{"compound": "Rb2Zn2PAs", "space_group": "P-6m2", "method": "r2SCAN meta-GGA", "m_h* (harmonic average over directions) [m₀]": 0.165}
{"compound": "BaMg2SbBi", "space_group": "P3m1, no. 156", "method": "WC", "m_h* (harmonic average over directions) [m₀]": 0.189}
{"compound": "In2GaAs2P", "space_group": "Cm", "method": "r2SCAN meta-GGA", "m_h* (harmonic average over directions) [m₀]": 0.100}
{"compound": "scandium niobate", "space_group": "C2/m, no. 12", "method": "r2SCAN meta-GGA", "remark": "doubtful", "m_h* (harmonic average over directions) [m₀]": 5.705}
{"compound": "BaSeBr", "space_group": "Immm, no. 71", "method": "M11-L", "m_h* (harmonic average over directions) [m₀]": 2.253}
{"compound": "CaCdPH", "space_group": "P63mc, no. 186", "method": "MS-B86bl", "m_h* (harmonic average over directions) [m₀]": 0.600}
{"compound": "aluminum niobate", "space_group": "Pnc2, no. 30", "method": "TASK", "m_h* (harmonic average over directions) [m₀]": 2.022}
{"compound": "LiCuIn2Te2Se2", "space_group": "Fmm2", "method": "r2SCAN meta-GGA", "m_h* (harmonic average over directions) [m₀]": 0.273, "maximum zone-centre phonon frequency ω_max of the modelled cell [cm⁻¹]": 339.3, "mixing energy relative to LiCuIn2Te4 and LiCuIn2Se4 in the I-42m structure [meV atom⁻¹]": 16.13}
{"compound": "Sn4SSe2Te", "space_group": "R3m", "method": "optB88-vdW", "remark": "doubtful: the gap is so narrow that the bands may be inverted", "m_h* (harmonic average over directions) [m₀]": 0.209}
{"compound": "Ag2GaBSe3S", "space_group": "P1", "method": "DFT-LDA", "m_h* (harmonic average over directions) [m₀]": 0.683, "mixing energy relative to Ag2GaBS4 and Ag2GaBSe4 in the I-4 structure [meV atom⁻¹]": -0.405}
{"compound": "K2NaAsBr2Cl4", "space_group": "I4/mmm, no. 139", "method": "r2SCAN meta-GGA", "remark": "doubtful: two programs disagree under PBEsol", "m_h* (harmonic average over directions) [m₀]": 2.466}
{"compound": "KNaIn2Br4", "space_group": "P2/m", "method": "TASK", "m_h* (harmonic average over directions) [m₀]": 1.349}
{"compound": "Ti2N2O", "space_group": "I4/mmm, no. 139", "method": "WC", "remark": "doubtful", "m_h* (harmonic average over directions) [m₀]": 0.507}
{"compound": "Sc2S2Te", "space_group": "P-3m1, no. 164", "method": "DFT (PBEsol)", "m_h* (harmonic average over directions) [m₀]": 0.295, "G_H [GPa]": 23.67, "VRH Young's modulus [GPa]": 64.08, "elastic stiffness c11 [GPa]": 96.50, "elastic stiffness c12 [GPa]": 65.59}
{"compound": "ordered MgIn1.5Ga0.5O4", "space_group": "R-3m, no. 166", "method": "DFT-LDA", "m_h* (harmonic average over directions) [m₀]": 1.308}
{"compound": "CsCdAs", "space_group": "P4/nmm, no. 129", "method": "TASK", "m_h* (harmonic average over directions) [m₀]": 0.537}
{"compound": "RbOsF6", "space_group": "R-3m, no. 166", "method": "DFT (PBEsol)", "remark": "doubtful", "m_h* (harmonic average over directions) [m₀]": 7.299}
{"compound": "ordered LaOBr0.25Cl0.25I0.5", "space_group": "I4mm, no. 107", "method": "MS2", "remark": "doubtful", "m_h* (harmonic average over directions) [m₀]": 0.837}
{"compound": "YLiSSe", "space_group": "Cmm2, no. 35", "method": "r2SCAN meta-GGA", "m_h* (harmonic average over directions) [m₀]": 0.492}
{"compound": "K2ScBO4", "space_group": "I-4, no. 82", "method": "AM05", "m_h* (harmonic average over directions) [m₀]": 2.110}
{"compound": "Zn2HgSbI3", "space_group": "Pm, no. 6", "method": "DFT-LDA", "remark": "doubtful: the gap is so narrow that the bands may be inverted", "m_h* (harmonic average over directions) [m₀]": 0.111}
{"compound": "Ba3MgO4", "space_group": "Pm-3m, no. 221", "method": "r2SCAN meta-GGA", "m_h* (harmonic average over directions) [m₀]": 0.871}
{"compound": "BeZn2CdTe4", "space_group": "P-42m, no. 111", "method": "LDA (VWN)", "m_h* (harmonic average over directions) [m₀]": 0.203}
{"compound": "BaMg2Bi2", "space_group": "I4/mmm, no. 139", "method": "r2SCAN meta-GGA", "m_h* (harmonic average over directions) [m₀]": 0.184}